Calculations on the (001) face of VSi₂O₆ (C2/c) (10.0 Å thick) with PBEsol yield a surface energy γ of 1.56 J m⁻².